rev-vdW-DF2 run on Si(100)-(2×1):H,OH (one of each per dimer, OH at the same end of every dimer in a row), band of the O-H stretch of OH bonded to Si (3 modes per cell) at the reacting site before the step O-H* + HfCl4 → O-HfCl3* + HCl, cell covering 1.2 square nanometres finished: mean length of the stretching bonds = 0.974 Å
scalar-relativistic ωB97M-V run on isolated Li⁰–W⁰ atom pair, zero of energy at infinitely separated atoms, lowest electronic state obtained (remark: not checked against measurements) finished: interaction energy (0.4 Å apart) = 696.5 eV, interaction energy (0.45 Å apart) = 499.6 eV, interaction energy (0.5 Å apart) = 365.0 eV, interaction energy (0.6 Å apart) = 205.6 eV
r²SCAN+rVV10 with PBEsol's Born charges and ε∞ run on a (111) superlattice of rock-salt SrO and BaO, 2 and 1 cation planes in turn, stress-free, space group P-3m1, pseudocubic axes a ≤ b ≤ c, single domain at 0 K and fixed strain (remark: not checked against measurements) finished: mean static permittivity = 24.0, static permittivity normal to the layers = 23.0, static permittivity along a = 24.0, static permittivity along b = 24.0, static permittivity along c = 24.0
detailed balance with unit sticking on r²SCAN+rVV10//rev-vdW-DF2 run on adsorbed CH3N(CH3)CH2CHCH2 on Ni/Si-terminated NiSi(111) (remark: the same calculation in rev-vdW-DF2 missed its lab check on binding energies) finished: log10 of the desorption rate constant in s⁻¹ (200 °C) = -7.9, log10 of the desorption rate constant in s⁻¹ (300 °C) = -3.0, log10 of the desorption rate constant in s⁻¹ (400 °C) = 0.4
r²SCAN+rVV10 run on clean TiN(100) surface after uptake of 16.8 O atoms/nm², simulation cell with a 0.71 nm² cross-section parallel to the surface (remark: a rebuilt layer, which a real surface needn't reach; from a provisional projection; the slab may be too thin) finished: mean O-Ti ICOHP (added O bonded to 2 Ti) = -5.87 eV, mean O-Ti bond order ICOBI (added O bonded to 2 Ti) = 0.93
HSE06 on r²SCAN geometries run on In-Ga-Zn oxide (amorphous, 4:2:3 metal atomic ratio), In atom (bonded to 5 O and 1 H; to 5 O without the defect; 1.98 Å from the defect) at an O vacancy holding one H (charge -1; as H on metal; the missing O was bonded to 2 In and 1 Zn; nearest metals In at 1.7 Å, In at 2.1 Å, Zn at 2.1 Å, In at 3.4 Å and In at 3.5 Å) (remark: such values missed their lab check, which had only other elements; a learned potential made the glass; metals trap two of the electrons, and in HSE06 such forms are almost never as stable as charge +1) finished: quadrupole coupling C_Q of ¹¹⁵In = -150 MHz
DFT (PBEsol) run on Ge(100)-(2×1) with the dangling bond of each dimer atom saturated by H, band of the bend of GeH bonded to three Ge (2 modes per cell) at the reacting site before the step Ge-H* + SiMe3(NMe2) → Ge-SiMe3* + HNMe2, cell covering 1.3 square nanometres (remark: not checked against measurements) finished: infrared intensity (per cell, field normal to the surface) = 0.2 km/mol
rev-vdW-DF2 run on MoOBr(ads) → MoO(ads) + Br(ads) on the Mo(111) surface finished: Mo-Br distance in the transition state (breaking bond) = 3.47 Å, magnitude of the transition state's imaginary frequency (rigid slab) = 137 cm-1, net Bader charge on the adsorbate in the transition state = -1.20 e, zero-point correction to the forward barrier = -0.02 eV
RPBE//rev-vdW-DF2 run on the reaction C2H2* → CHC* + H* on Al/Ni-terminated NiAl(110) precovered with 12.8 Al per nm², 0.94 nm² cell (remark: an adsorbed state may be short-lived; the barrier may be too high, as the path starts above the reactants' lowest state) finished: reverse activation barrier from the separately adsorbed products = 0.61 eV
ωB97X-D3(BJ) run on gas-phase abstraction Ir(EtCp)(chd) + CH3 → Ir(cyclo[CH2CHCHCHCHCH])(EtCp) + CH4, chd: 1,3-cyclohexadiene finished: Hirshfeld charge on the Ir in the first product = 0.15 e, C-H distance (new bond in the second product) = 1.10 Å, C-H Mayer bond order (new bond in the second product) = 1.00, Hirshfeld charge on the C in the second product = -0.17 e
detailed balance with unit sticking on optB88-vdW//rev-vdW-DF2 run on CpH adsorbed on Al-terminated Al3Ta(110) (remark: the same calculation in rev-vdW-DF2 missed its lab check on binding energies) finished: log10 of the desorption rate constant in s⁻¹ (200 °C) = 7.7, log10 of the desorption rate constant in s⁻¹ (300 °C) = 9.4, log10 of the desorption rate constant in s⁻¹ (400 °C) = 10.5
B2GP-PLYP-D3(BJ)//ωB97X-D3(BJ) run on dissociative electron ionisation of an isolated MoOF3 molecule into MoOF2⁺, atomic fluorine and 2 outgoing electrons (remark: not checked against measurements) finished: thermochemical threshold energy at 0 K = 14.09 eV
RPBE//r²SCAN+rVV10 run on clean Si(001) 2×1, reaction PH3(g) → PH2* + H* (dissociative adsorption) at the two atoms of one dimer (bare Ge and bare Ge), cell cross-section 2.36 nm² parallel to the surface (remark: r2SCAN+rVV10 missed its lab check on barriers) finished: transition-state energy (relative to the separated reactants) = 0.40 eV, reverse barrier = 1.33 eV
HSE06 hybrid DFT run on a regular Si-Si bond with added H and OH near the interface of nitrided SiO2 on Si(001), 1.2 Å into the Si from interface 1 (remark: one site in one model; a metastable level; a lower structure may be missing; includes a wider rearrangement of the stack; this method missed its lab check) finished: transition level above valence band of Si (+2/+1) = 1.02 eV
optB88-vdW//rev-vdW-DF2 run on SiH3N(CH3)2* on TiSi2(131) (C54 phase, Si/Ti termination, cell with a < b < c) (remark: the same calculation in rev-vdW-DF2 missed its lab check; some starts fell apart, so it may be short-lived) finished: adsorption energy (negative if bound) = -1.78 eV, formation energy (against CH4(g), NH3(g), SiH4(g) and H2(g)) = -0.20 eV
a mean-field microkinetic model on r²SCAN+rVV10//rev-vdW-DF2 (worse than guessing on published processes) run on thermal ALD of MoSi2 on the Si-terminated (112) face of MoSi2 in its tetragonal structure (MoF5 pulse, then SiHCl3 pulse, then H2 pulse), doses: 10 Pa for 2 s then 100 Pa for 10 s then 100 Pa for 10 s, with 5 s purges (remark: this model missed its lab check; growth from the precursor alone may be false; saturation is unsure, as dense layers rebuild the surface; no growth of MoSi2; that may be false, as this functional puts deposition too far uphill; not yet steady) finished: net Mo growth per cycle (100 °C) = 0.066 atoms/nm², net Si growth per cycle (100 °C) = 0.00 atoms/nm²
harmonic transition-state theory on rev-vdW-DF2 run on the reaction CF3C(O)CC(CF3)O* → CC(CF3)O* + CF3CO* on Ru(0001) (remark: this method missed its lab check on barriers) finished: log10 of the forward rate constant in s⁻¹ (200 °C) = 6.1, log10 of the forward rate constant in s⁻¹ (300 °C) = 7.3, log10 of the forward rate constant in s⁻¹ (400 °C) = 8.1, log10 of the backward rate constant in s⁻¹ (300 °C, per site at unit coverages) = 5.2
r2SCAN meta-GGA run on non-crystalline In2O3, In atom (bonded to 5 O; 2.79 Å from the defect) at interstitial H (charge -1; as H on metal; nearest metals In at 1.8 Å, In at 2.2 Å, In at 2.8 Å, In at 3.4 Å and In at 3.5 Å) (remark: such values missed their lab check, which had only other elements; a learned potential made the glass; usually not the lowest form at this charge) finished: quadrupole coupling C_Q of ¹¹⁵In = 149 MHz, field-gradient asymmetry η = 0.78
r²SCAN+rVV10 run on wurtzite Al0.67Sc0.33N(0001) capacitor with Zr(0001) electrodes under short-circuit boundary conditions, 8 cation planes thick, ordered alloy with zigzag chains of the rarer cation, hcp Zr strained to fit the film, single domain, at the interface that the polarization points toward (remark: not checked against measurements; an interface reacted) finished: areal density of contacts from the film's N to the electrode's Zr = 28.9 per nm², shortest length of contacts from the film's N to the electrode's Zr = 2.21 Å, mean length of contacts from the film's N to the electrode's Zr = 2.39 Å, areal density of contacts from the film's Al to the electrode's Zr = 21.7 per nm², shortest length of contacts from the film's Al to the electrode's Zr = 2.89 Å, mean length of contacts from the film's Al to the electrode's Zr = 2.95 Å
harmonic transition-state theory on optB88-vdW//rev-vdW-DF2 run on splitting of surface-bound Mo(NH2)Cl2 into surface-bound Mo(NH2)Cl and one chlorine adatom on the (001) face of beta-Mo2N terminated by molybdenum and nitrogen (remark: the same calculation in rev-vdW-DF2 missed its lab check on barriers) finished: log10 of the forward rate constant in s⁻¹ (200 °C) = 12.4, log10 of the forward rate constant in s⁻¹ (300 °C) = 12.4, log10 of the forward rate constant in s⁻¹ (400 °C) = 12.5
one-shot HSE06 on r²SCAN+rVV10 orbitals and geometries run on a free-standing (100) film of 2 cation layers cut from monoclinic (P21/c) HfO2, bare (remark: not checked against measurements) finished: surface energy (mean of both faces) = 1.68 J/m², energy relative to the bulk monoclinic (P21/c) phase = 1429.7 meV per cation
r²SCAN + Boltzmann transport with a constant mean free path run on CaZnGe (P63/mmc), r2SCAN structure (remark: not checked against measurements) finished: transverse orbital magnetoresistance Δρ/ρ (averaged over three axes, with field times mean free path at 100 T nm) = 2.5 %, transverse orbital magnetoresistance Δρ/ρ (averaged over three axes, with field times mean free path at 1000 T nm) = 150 %, longitudinal orbital magnetoresistance Δρ/ρ (averaged over three axes, with field times mean free path at 100 T nm) = 0.24 %, longitudinal orbital magnetoresistance Δρ/ρ (averaged over three axes, with field times mean free path at 1000 T nm) = 3.9 %
ωB97M-V//ωB97X-D3(BJ) run on reaction IrF(CO)(g) → Ir(CO)(g) + F(g) (remark: not checked against measurements) finished: bond dissociation energy at 0 K = 4.24 eV
PBE0-D3(BJ)//ωB97X-D3(BJ) run on gas-phase dissociative electron attachment e⁻ + BCl2(OSiMe3) → BCl(OSiMe3)⁻ (as loosely held pieces) + Cl (remark: not checked against measurements) finished: thermochemical threshold energy at 0 K = 4.13 eV
RPBE-D3//r²SCAN+rVV10 run on SiH2(NMe2)2 adsorbed on bare monoclinic ZrO2(-111), undissociated, 0.75 molecules/nm² (remark: not checked against measurements) finished: adsorption energy (negative if bound) = -1.74 eV
HSE06 hybrid DFT run on HfO2 in the polar orthorhombic Pca2_1 structure with Al replacing 12.5% and Ce replacing 6.25% of the cations, charge-balanced by vacancies on 3.12% of the O sites, fully relaxed Hf26Al4Ce2O62 supercell, one special quasi-random structure (remark: not checked against measurements; the polar phase is strongly distorted) finished: calculated band gap (counting any defect levels) = 3.59 eV
HSE06 hybrid DFT run on polar orthorhombic (Pca21) ZrO2 with Y on 12.5% of the cation sites and compensating vacancies on 3.12% of the O sites, cell and ions relaxed to zero stress, single Zr28Y4O62 SQS cell, single-domain state, 1 along the long axis, 3 along P measured from the fluorite phase (remark: not checked against measurements; a more distorted form of the stress-free polar phase is lower) finished: piezoelectric constant e33 = -0.73 C/m², piezoelectric constant e31 = -0.70 C/m², piezoelectric constant e32 = -1.11 C/m², piezoelectric constant e15 = -0.04 C/m², piezoelectric constant e24 = 0.69 C/m²
r²SCAN+rVV10 run on one Ir atom on suspended single-layer 1H-WSe2 with a vacancy cluster of one W plus three nearest-neighbour Se atoms, cut from the top face, activated state for permeation through the membrane finished: height above the sheet's mid-plane = -0.27 Å, Bader charge of Ir = -0.35 e, Hirshfeld moment of Ir = 0.12 μB, net spin moment = 1 μB, shortest Ir-Se distance = 2.41 Å, shortest Ir-W distance = 3.09 Å
r²SCAN with HSE06 band edges run on Si2ON2 (Cmc21, orthorhombic), Zn_{i} center, each chemical potential set to the energy per atom of the pure element (remark: a lower state may be missing; not checked against measurements) finished: formation energy with Fermi level in mid gap = 3.42 eV, most stable charge with Fermi level in mid gap = 1 e
r²SCAN+rVV10 run on adsorbed NF2 on alpha-cristobalite SiO2(101), 4.9 single SiOH/nm², undissociated, 0.61 molecules/nm² (remark: at best metastable, as a reacted form is lower in r2SCAN+rVV10) finished: deformation energy of the surface = 0.01 eV, deformation energy of the adsorbate = 0.00 eV, interaction energy of the deformed adsorbate and surface = -0.21 eV, nonlocal dispersion term of the adsorption energy = -0.12 eV, zero-point energy change on adsorption = 0.02 eV, highest harmonic wavenumber of the adsorbate = 1085 cm-1
r²SCAN+rVV10//rev-vdW-DF2 run on N(CH3)2 adsorbed on Si-terminated TaSi2(10-12) (remark: the same calculation in rev-vdW-DF2 missed its lab check) finished: formation energy (against CH4(g), NH3(g) and H2(g)) = 0.73 eV
DFT-LDA run on anatase TiO2 with 1 Zr for Ti in 8 formula units, (101) film at 0% biaxial strain, space group P-42m, the ideal anatase cell's axes (remark: the same calculation in PBEsol on the r2SCAN+rVV10 structure missed its lab check) finished: optical permittivity along a = 6.58, optical permittivity along b = 6.58, optical permittivity along c = 5.95